First-principles data

According to r2SCAN, a Ga atom (neighbours O at 1.85, 1.90, 1.94, 1.97 and 2.08 Å; nearest metal Ga at 2.91 Å; 5.39 Å from the defect) at an O vacancy (charge +1; the missing O was bonded to 2 Ga and 2 Zn; nearest metals Ga at 2.2 Å, Ga at 2.3 Å, Zn at 2.4 Å, Zn at 2.6 Å and Ga at 3.5 Å) in amorphous Ga-Zn oxide (Ga:Zn = 2:1) (remark: not checked against measurements; a learned potential made the glass; this method's Ga and In couplings were 30 to 70% too small in two measured radicals; the isotropic part lacks core polarization; this form is never the stable one in HSE06) has a ⁶⁹Ga Fermi-contact hyperfine constant of 46.0 MHz, a smallest-magnitude principal component of the ⁶⁹Ga HFC tensor of 44.5 MHz, an intermediate-magnitude principal value of the ⁶⁹Ga hyperfine tensor of 44.8 MHz and a ⁶⁹Ga hyperfine coupling A$_{zz}$ (largest-magnitude principal value) of 48.6 MHz. At the r2SCAN ΔSCF on r2SCAN+rVV10 geometries level, a surface Zn atom (bonded to 3 O, and to N of the adsorbate; 1.6 Å below the adsorbate-free surface's top heavy atom) beside reacted ZrCp(NMe2)3 (split into C9H17N2Zr (on O and Zn) and C2H6N (on Ga)) on bare, unpassivated amorphous InGaZnO$_4$ (0.86 nm⁻² coverage) (remark: its lab check passed, but had no case like this; one small patch, and a learned potential made the glass; other products may be lower) shows a Zn 2p3/2 binding energy shift relative to the substrate peak of -0.08 eV, an initial-state term of ΔE$_B$(Zn 2p3/2) relative to the substrate line of 0.04 eV and a Zn 2p3/2 XPS shift due to final-state effects, measured from the substrate's own peak of -0.12 eV. According to optB88-vdW//rev-vdW-DF2, the reaction cyclo[CH2CH2CH2CH2CH]* → cyclo[CH2CH2CH2CHCH]* + H* on Ir(111) (remark: the same calculation in rev-vdW-DF2 missed its lab check) has an activation energy from the adsorbed reactant of 0.40 eV. At the LAK on r2SCAN geometries level, a Zn atom (neighbours O at 1.92, 1.94 and 1.94 Å; H at 1.64 Å; nearest metal Zn at 2.68 Å; 1.64 Å from the defect) at an O vacancy holding one H (charge -1; as H on metal; the missing O was bonded to 1 In and 3 Zn; nearest metals Zn at 1.5 Å, Zn at 1.8 Å, In at 2.0 Å, Zn at 2.5 Å and Zn at 3.1 Å) in amorphous In-Zn mixed oxide with a molar In-to-Zn ratio of 1:3 (remark: such values missed their lab check; a learned potential made the glass; it may ionize in a larger cell; metals trap two of the electrons, and in HSE06 such forms are almost never as stable as charge +1; the sign means little, as η is near 1) shows a nuclear quadrupole coupling constant C_Q of ⁶⁷Zn of -14.4 MHz and an electric field gradient asymmetry parameter of 0.96. At the r2SCAN+rVV10 level, an N atom (bonded to 2 H and C, and to Ru of the surface) of intact adsorbed aniline on clean Ru(0001) surface (0.99 nm⁻² coverage) shows a bonded N–H distance of 1.01 Å, a bonded N–C distance of 1.41 Å, a r(N_ads–Ru_surf) of 2.21 Å and a Δz above the uppermost heavy atom of the adsorbate-free surface of 2.2 Å. At the RPBE//rev-vdW-DF2 level, MoO2 adsorbed on Si-terminated tetragonal MoSi2(112) precovered with 12.1 O per nm² (1.24 nm² cell) (remark: the same calculation in rev-vdW-DF2 missed its lab check on clean surfaces; the surface itself rearranges; the layer rearranges into a higher form than its reference, and a lower one may exist; the layer has a lower arrangement that the search missed; may include a further rebuilding of the surface) shows an adsorbate binding energy (negative = attractive) of -3.21 eV and a change in adsorption energy relative to the clean surface (positive = weaker binding) of 1.80 eV. According to r2SCAN, a Ga atom (bonded to 5 O; 3.89 Å from the defect) at an O vacancy holding one H (charge +1; as H on metal; the missing O was bonded to 3 Ga; nearest metals Ga at 1.8 Å, Ga at 1.9 Å, Ga at 2.4 Å, Ga at 3.3 Å and Ga at 3.6 Å) in Ga$_2$O$_3$ in the amorphous state (remark: not checked against measurements; a learned potential made the glass; without the cell's charged background, about 0.2 eV higher per unit of positive charge; with the core hole its sign may differ) has an initial-state ΔBE(Ga 1s) vs. the Ga mean in the defect-free film of 0.02 eV and an initial-state ΔBE(Ga 1s) vs. the same atom without the defect of 0.28 eV. According to HSE06 ΔSCF, a Si atom (bonded to 3 O at 1.62 to 1.65 Å and 1 C at 1.84 Å; 0.6 Å into the amorphous SiO2 from the interface) in a stack of 4H-SiC(11$\bar{2}$0)/SiO$_2$ interface structure (remark: atoms' shifts narrowly missed their lab check; one small model of the interface; the frozen core made Si's shifts 12% too large in test molecules; includes this model's interface dipole) has a ΔBE(Si 2p) vs. the 4H-SiC interior mean of 1.70 eV. At the r2SCAN-D4//ωB97X-D3(BJ) level, gaseous BF2I (name: difluoroiodoborane) (remark: this method's mean absolute error is over its lab check's limit) shows a vertical ionization energy of 10.36 eV. At the ωB97M-V//ωB97X-D3(BJ) level, gaseous FeCl2(CO)4 (name: tetracarbonyldichloroiron) shows a Fe(3d) character of the attached electron's orbital at the anion's equilibrium geometry of 68 %, a Cl(3p) character of the attached electron's orbital at the anion's equilibrium geometry of 23 % and a √⟨r²⟩ of the excess-electron orbital at the anion's equilibrium structure of 1.6 Å. At the ωB97M-V/C-PCM//B3LYP-D4 with no outer waters level, the addition of neutral HF to [Sb(OH)$_3$] yielding [SbF(OH)$_2$(H$_2$O)] in aqueous medium (remark: not checked against measurements, and ωB97M-V/SMD's mean absolute error on binding constants is 8.1 log units) shows a log K at 25 °C of 6.0. According to harmonic transition-state theory on RPBE//rev-vdW-DF2, SiH$_2$CH$_3$* decomposition to CH$_3$* + SiH$_2$* on an Si-terminated IrSi(011) slab with axes labelled so that b < a < c has a log10 of the rate constant of the forward reaction in s⁻¹ at 200 °C of 3.1, a log10 of the rate constant of the forward reaction in s⁻¹ at 300 °C of 4.8, a log10 of the rate constant of the forward reaction in s⁻¹ at 400 °C of 5.9 and a common logarithm of the rate constant of the back reaction in s⁻¹ per site, at 300 °C and unit coverages of 2.4. At the r2SCAN+rVV10 level, an inhibitor layer of butanal (bound by butanal → C4H7O* + ½ H2) on bare Co(0001) (1.47 nm² cell, 0.7 molecules per nm²) shows a work function Φ of 4.62 eV. At the RPBE//r2SCAN+rVV10 level, the reaction HCl(g) → Cl(surface) + 1/2 H2(g) on initially bare NiAl(110), after adsorbing 1.1 Cl per nm² (0.92 nm² cell) (remark: r2SCAN+rVV10 missed its lab check) shows an integral reaction energy at this coverage, averaged from zero coverage of -0.50 eV. According to HSE06, the point defect $\mathrm{Cu_{Ti}}$ in antiferrodistortive strontium titanium oxide (charge -1, spin 1, about C1 symmetry, nucleus: O with 1 Ti at 1.93 Å, 1 Cu at 1.97 Å and 4 Sr at 2.68 to 2.75 Å, 1.97 Å from the atom with the most spin, mean of 3 alike) (remark: some of the distortion may be the host's own) has a principal component of A(¹⁷O) with the smallest absolute value of -18.1 MHz, a ¹⁷O HFC principal value A$_{ii}$ (second largest in magnitude) of -18.1 MHz, a ¹⁷O HFC principal value A$_{ii}$ (greatest in magnitude) of -56.4 MHz and a core contribution to the ¹⁷O Fermi contact term of 10.3 MHz. At the HISS level, interstitial H near the interface of a-SiO$_2$ on a-InGaZnO$_4$ (interface model 2) (on the a-SiO$_2$ side, 0.9 Å from interface 2, bonds: 1 O at charge +1, 1 Zn at charge -1) (remark: one site in one model; its depth differs with its charge; the same calculation in HSE06 missed its lab check) shows a Hubbard U of the defect level, U_eff, with q = 0 as the middle charge state of -3.75 eV. According to r2SCAN+rVV10, an O atom (in HO2; bonded to H and O, and to Zr of the surface) of reacted H2O2 (split into HO2 (on Zr) and H (on O)) on bare ($\bar{1}$11) surface of monoclinic ZrO$_2$ (0.75 nm⁻² coverage) (remark: other products may be lower) has a bonded O–H distance of 0.98 Å, an internuclear distance of the oxygen-oxygen bond of 1.48 Å, a r(O_ads–Zr_surf) of 2.38 Å and a Δz above the uppermost heavy atom of the adsorbate-free surface of 1.0 Å. At the rev-vdW-DF2 level, an adlayer of CHC on Al/Sc-terminated Al3Sc(111) (1.16 nm² cell) (remark: not checked against measurements; the surface itself rearranges) shows an average formation energy per adsorbate at a coverage of 6.9 nm⁻², relative to gas-phase CH$_4$ and H$_2$ of 3.02 eV. According to r2SCAN, the (111) ISF in InAs (indium(III) arsenide) in F$\bar{4}$3m (ε$_{zz}$ = −3% (z ∥ plane normal), enthalpy at the corresponding fixed σ$_{zz}$) (remark: not checked against measurements) has a planar fault energy of 38.9 mJ/m². According to DLPNO-CCSD(T)/CBS//B3LYP-D4 plus ωB97M-V/SMD solvation with no outer waters and a literature proton hydration energy, the aqueous equilibrium [OsO4(OH)]⁻ + H2O ⇌ [OsO4(OH)2]²⁻ + H⁺ (remark: the same calculation in ωB97M-V/SMD missed its lab check; the method's mean absolute error on like measurements is 4.4 log units) has a pK_a at 25 °C of 23.5. At the r2SCAN level, Al_Cu-V_Cu pair in Cu$_3$Al intermetallic in Pmmn (a < b setting) (remark: not checked against measurements; a lower path may exist) shows a ΔV$_m$ along a of 2.4 Å3, an attempt frequency for hops along the a axis (Vineyard theory) of 6.3 THz and a magnitude of the imaginary frequency at the saddle point for migration along a of 2.6 THz. According to DD-r2SCAN + one-dimensional multiphonon theory with HSE06 coupling, the $\mathrm{v_{N}}$–$\mathrm{v_{Ga}}$ center in wurtzite gallium(III) nitride (total magnetic moment 1 μB for q = +1 and 0 μB for q = 0) (remark: from an extrapolated curve; depends on where the coupling is taken; such values missed their lab check badly, and real capture can be far faster) has a direct multiphonon hole capture cross-section at 300 K, charge state 0 of 3.8e-18 cm². According to r2SCAN+rVV10, the reaction Si-Si + H2O → Si-OH + H-Si of one molecule with one Si-Si bond in amorphous silicon nitride with excess silicon and 13 at.% incorporated H (SiN:H, simulated as Si$_{52}$N$_{56}$H$_{16}$) (at one 2.26 Å bond selected for low transition-state energy, attacked Si coordinated by 3 N and 1 Si, leaving Si by 3 N and 1 Si, its other bonds at 96°, 109° and 122° to the breaking bond) (remark: barely checked against measurements; the glass is a bond-switching model; probably about 0.2 eV too low, to judge by coupled cluster on molecules; the highest of 2 saddles) has a relative TS energy ΔE$_{TS}$ (w.r.t. the gas-phase reactant and guest-free glass) of 0.80 eV and an activation energy relative to the molecule's lowest-energy state next to the bond of 1.42 eV. According to B3LYP-D4/C-PCM with no outer waters, aqueous [NbO(NH3)(OH)3(H2O)] (distorted octahedral, singlet) has an internuclear distance between the most positively charged H and the O bonded to it of 0.970 Å, a zero-point energy of 269.7 kJ/mol and a CN_Nb of 6.